When Pt2HfO6 (Cmmm, #65) is calculated with DFT (r2SCAN), the net magnetization is 0.00 Bohr magnetons per atom. We ran r2SCAN+rVV10 on SnGe4Se5 (Pnma, #62) and found that its net magnetization is 0.00 Bohr magnetons per atom. We ran DFT (r2SCAN) on HgPd3Au4Po4Te6 (C2/m) and found that its net magnetization is 0.00 Bohr magnetons per atom. When Cr8O21 (P-1) is calculated with r2SCAN+U, the net magnetization is 0.00 Bohr magnetons per atom. When Sr4GeSiB4O14 (P-4) is calculated with DFT (r2SCAN), the net magnetization is 0.00 Bohr magnetons per atom. We ran DFT (r2SCAN) on ScRh2In (I4/mmm, #139) and found that its net magnetization is 0.00 Bohr magnetons per atom. We ran r2SCAN+rVV10 on CuGaSi2As4 (I-4, #82) and found that its net magnetization is 0.00 Bohr magnetons per atom. When SrLa3Te4 (Pm-3m, #221) is calculated with DFT-PBEsol, the net magnetization is 0.00 Bohr magnetons per atom. We ran DFT (r2SCAN) on orthorhombic PdSe2 (Pbca, #61) and found that its net magnetization is 0.00 Bohr magnetons per atom. We ran hybrid DFT (HSE06) on LiNbO3 (Pnma, #62) and found that its net magnetization is 0.00 Bohr magnetons per atom. When Ni3P (Pnma) is calculated with DFT (r2SCAN), the net magnetization is 0.00 Bohr magnetons per atom. We ran DFT (r2SCAN) on Ga2Al3 (R-3m, #166) and found that its net magnetization is 0.00 Bohr magnetons per atom. We ran HSEsol on Ge5Si3Se8S8 (P222) and found that its net magnetization is 0.00 Bohr magnetons per atom. We ran DFT (r2SCAN) on Na2BiSbSe4 (P21/c) and found that its net magnetization is 0.00 Bohr magnetons per atom. We ran DFT (r2SCAN) on SrCuBS4 (I4/mcm, #140) and found that its net magnetization is 0.00 Bohr magnetons per atom. We ran DFT-PBEsol on Rh2Te (Fm-3m) and found that its net magnetization is 0.00 Bohr magnetons per atom. We ran DFT (r2SCAN) on CaZnGaAs2 (R-3m, #166) and found that its net magnetization is 0.00 Bohr magnetons per atom. We ran hybrid DFT (HSE06) on GaAlTeO6 (P-31c) and found that its net magnetization is 0.00 Bohr magnetons per atom. When ErHgGa (P63mc, #186) is calculated with DFT (r2SCAN) (remark: 4f moments left out), the net magnetization is 0.00 Bohr magnetons per atom. When PtV2Se6 (C2/m) is calculated with r2SCAN+rVV10, the net magnetization is 0.00 Bohr magnetons per atom. When HgSbO3 (P41212, #92) is calculated with DFT (r2SCAN), the net magnetization is 0.00 Bohr magnetons per atom. We ran r2SCAN+U on Tl3CuO2 (P41212, #92) and found that its net magnetization is 0.00 Bohr magnetons per atom. When CsCdAlP2 (Cccm, #66) is calculated with r2SCANh, the net magnetization is 0.00 Bohr magnetons per atom. We ran HSE06+D3 on Bi4Se3 (R-3m) and found that its net magnetization is 0.00 Bohr magnetons per atom.